First-principles data

Sc replacing Zr in Zr2Ir6B [P4/mmm, tetragonal] (1-in-8 replacement) was studied in HISS, where its DOS near E_F (about ±0.4 eV) equals 0.238 states/eV per atom. Pt4SSe7 [P3m1] was studied in BEEF-vdW, where its DOS near E_F (about ±0.4 eV) equals 0.219 states/eV per atom. Within DFT (PBEsol), ScCoC2 [P4/nmm, tetragonal] is found to have a DOS near E_F (about ±0.4 eV) of 0.237 states/eV per atom. Within DFT-LDA, F replacing O in Zr6NO [P-31c, trigonal] (1-in-4 replacement) is found to have a DOS near E_F (about ±0.4 eV) of 0.720 states/eV per atom. Co replacing Ru (14-fold site) in NbRu2RhAl2 [P4mm, tetragonal] (1-in-8 replacement) was studied in r2SCAN meta-GGA, where its DOS near E_F (about ±0.4 eV) equals 0.502 states/eV per atom. CuMn2Sn2 [Pmma, orthorhombic] was studied in AM05, where its DOS near E_F (about ±0.4 eV) equals 0.681 states/eV per atom, its spin polarisation near the Fermi level equals -20.95 % and its largest local spin magnetic moment μ_spin equals 2.897 μB. MgPd2Au5 [Pbam, orthorhombic] was studied in HSE06 hybrid DFT, where its DOS near E_F (about ±0.4 eV) equals 0.216 states/eV per atom. Within v2-sregTM, Ti2Pt9In [P4/mmm, tetragonal] is found to have a DOS near E_F (about ±0.4 eV) of 0.414 states/eV per atom.